We ran transition-state theory on HSE06-D3(BJ)//r2SCAN+rVV10 on the etch step (*NH)SiF(CH3)2 + HF(g) + H2O(g) → *NH2 + H2O(g) + SiF2(CH3)2(g) (HF breaking the last Si-N back bond, with H2O as the proton's relay) on α-cristobalite SiO2(101) with 4.9 single silanols per nm² (1.63 nm² cell) (remark: r2SCAN+rVV10 missed its lab check on barriers; a higher saddle may lie on the way; the products lie above the transition state) and found that its log10 of the rate constant of crossing the barrier in s⁻¹ (from the adsorbed state, 25 °C) is -1.5, its log10 of the rate constant of crossing the barrier in s⁻¹ (from the adsorbed state, 250 °C) is 4.4 and its log10 of the rate constant of crossing the barrier in s⁻¹ (from the adsorbed state, 600 °C) is 7.5.

When H<sub>2</sub> on acac-precovered Mo(110) (2.3 acac/nm²) (1.75 nm² cell, acac: acetylacetonate) is calculated with rev-vdW-DF2 (remark: the layer has a lower arrangement that the search missed), the net Bader charge on the adsorbate is -0.21 e, the work function change on adsorption is -0.07 eV and the highest harmonic wavenumber of the adsorbate is 2247 cm-1.

When the reaction Co(EtCp)* → Co(cyclo[C(CHCH3)CHCHCHCH])* + H* on Co(0001) is calculated with harmonic transition-state theory on rev-vdW-DF2 (remark: this method missed its lab check on barriers; an adsorbate's ring lies on the surface, and has nearly left its metal; the barrier may be too low, as DFT didn't follow the whole path), the log10 of the backward rate constant in s⁻¹ (300 °C, per site at unit coverages) is 6.2.

We ran HSE06 on r2SCAN+rVV10 geometries on wurtzite AlN co-doped with Mg (8.33% of cation sites) and Sn (8.33% of cation sites) (stress-free, one quasi-random Al40Mg4Sn4N48 cell, lowest unconstrained path found for polarization reversal in 48 formula units) and found that its calculated band gap (at the transition state) is 3.40 eV.